[r2SCAN+SOC] hexagonal ZrAuCu [P6̄m2], (112̄0) surface, film thickness 8.9 Å (remark: doubtful: it includes the strain energy of another functional's geometry): surface energy = 1.98 J/m2
[Stillinger-Weber (force field)] Cd3Zn2SeTe4 [I-4m2]: shear modulus (Hill average) = 22.55 GPa, Young's modulus (Hill average) = 58.92 GPa, elastic constant C11 = 81.45 GPa, elastic constant C12 = 30.44 GPa, elastic constant C13 = 39.60 GPa, elastic constant C33 = 74.12 GPa
[DFT-PBEsol] triclinic Zr₂Ti₄MoN₇ [P1̄], neutral N vacancy (V_N) (next to 2 Mo and 4 Ti), 42-site supercell, all Δμ = 0 relative to the elemental phases: formation energy = 1.53 eV
[rigid-ion Morse (force field)] CaZrO3 [Cmcm], (010) surface, 5.2 Å film: surface energy = 1.90 J/m2
[optB88-vdW] Pt2GeSn [Pmmn], (100) surface, 11.9 Å film: work function = 4.64 eV
[PET-OMat-S (machine-learned potential)] tetragonal MgLaRhGe₂ [I4̄m2], (100) surface, film thickness 12.5 Å: surface energy = 1.11 J/m2
[DFT (LDA)] rhombohedral Ba₂NF [R3̄m], (101̄0) surface, film thickness 8.0 Å: calculated band gap = 0.00 eV
[DFT-PBEsol] CoCrAs2 [Pmn21]: net magnetic moment = 0.53 μB/atom
[DFT-PBEsol] Ti5Si3N [P63/mcm], neutral N-on-Si antisite, 36-atom cell, from the pure elements: formation energy = 1.13 eV
[DFT-r2SCAN] monoclinic Mg₂HgSe₃ [Cc], Tl replacing Hg (Tl_Hg), substitution level 1/6 (remark: doubtful: the moment doesn't fit the electron count, so bands are partly filled on this k-mesh): net spin moment of the cell = 0.750 μB, largest spin moment on one atom = 0.155 μB
[DFT-r2SCAN] tetragonal CaMnNiP₂ [I4̄m2], (100) surface, film thickness 5.7 Å: density of states within about 0.2 eV of the Fermi level = 0.403 states/eV per atom, spin polarisation near the Fermi level = -27.85 %, largest spin moment on one atom = 3.589 μB
[r2SCAN+rVV10] Fe3Al [Fm-3m], neutral O interstitial, 32-atom cell: density of states within about 0.4 eV of the Fermi level = 0.680 states/eV per atom, spin polarisation near the Fermi level = -51.92 %, net spin moment of the cell = 58.84 μB, largest spin moment on one atom = 2.672 μB
[N12] Sr2AgZn [P4/mmm], neutral Ag vacancy, 32-atom cell, from the pure elements (remark: doubtful: it includes the strain energy of another functional's geometry): formation energy = 0.55 eV
[SOGGA] rhombohedral FeRh₄Si₂ [R3̄m], (0001) surface, film thickness 6.6 Å (remark: doubtful: it includes the strain energy of another functional's geometry): surface energy = 2.06 J/m2
[MACE-MPA-0 (machine-learned potential)] rhombohedral TiAl₂Cu₂ [R3̄m]: bulk modulus = 106 GPa
[DFT-HSE06] Sc3Zn8Al [R3m], Si substituting for Al, 1 in 4: density of states within about 0.4 eV of the Fermi level = 0.446 states/eV per atom
[r2SCAN+SOC] Ag3In [P63/mmc], Sn substituting for In, 1 in 6: density of states within about 0.4 eV of the Fermi level = 0.300 states/eV per atom
[r2SCAN+rVV10] trigonal SnGe₂Te₃ [P3m1], Sb replacing Te (Sb_Te) (site 3 of 3), doped with 16.7% antimony: lattice constant a = 4.203 Å, lattice constant c = 11.03 Å, mean distance from the doped site to its 3 nearest neighbours = 2.753 Å, change in volume per atom = -2.988 %
[DFT-r2SCAN] cubic Ti₄CoIr₃As₄ [P4̄3m]: mean electron effective mass = 0.63 m_e
[optPBE-vdW] tetragonal CaSc₂Pd₂ [P4/mbm], (100) surface, film thickness 3.9 Å: density of states within about 0.2 eV of the Fermi level = 1.164 states/eV per atom
[DFT-HSE06] orthorhombic Ni₂GaGe₂ [Pmmn] (remark: doubtful: it includes the strain energy of another functional's geometry): formation energy = -0.25 eV/atom
[DFT-r2SCAN] TlCuMnSe2 [I-4m2], Al substituting for Mn, 1 in 5 (remark: not the ground state): calculated widest gap near the Fermi level = 0.730 eV, calculated gap between filled and empty levels = 0.000 eV
[PET-OMat-S (machine-learned potential)] orthorhombic PdNiGeSi [Pmn2₁], (100) surface, film thickness 10.0 Å: surface energy = 1.19 J/m2
[DFT-r2SCAN] triclinic HfTi₄N [P1̄], neutral antisite Hf on the Ti sublattice (Hf_Ti) (14-fold site), periodic cell with 36 atoms: density of states within about 0.4 eV of the Fermi level = 0.815 states/eV per atom
[DFT-PBEsol] hexagonal Ba₂PbBr₃I₃ [P6̄2m]: formation energy = -1.79 eV/atom
[DFT-r2SCAN] tetragonal NbV₃Cr₂Co₂ [I4mm] (remark: doubtful: the reference from which the result counts may be unsound): energy of mixing from V2CrCo and Nb2CrCo in the P4/mmm structure = 0.611 meV/atom
[DFT-r2SCAN] CoAs2O6 [P-31m], (10-11) surface, 9.1 Å film (remark: not the ground state): net magnetic moment = 0.33 μB/atom
[r2SCAN+D3(BJ)] trigonal Pt₄Se₇Te [P3m1]: density of states within about 0.4 eV of the Fermi level = 0.266 states/eV per atom
[DFT-HSE06] BaSe3 [Cmcm], P substituting for Se (5-fold site), 1 in 24 (remark: doubtful: it includes the strain energy of another functional's geometry): substitution energy = 1.74 eV
[DFT-r2SCAN] BaLaZn2Si2 [P-3m1]: density of states within about 0.4 eV of the Fermi level = 0.472 states/eV per atom
[vdW-DF2] orthorhombic RuPd₂Pt₆ [Immm]: spin polarisation near the Fermi level = -2.71 %
[DFT-r2SCAN] monoclinic strontium metavanadate (SrV₂O₆) [C2/m]: lattice constant a = 9.281 Å, lattice constant b = 3.643 Å, lattice constant c = 7.385 Å, density = 4.044 g/cm³, mean distance to the nearest neighbour = 1.813 Å, β of the conventional cell = 110.1 °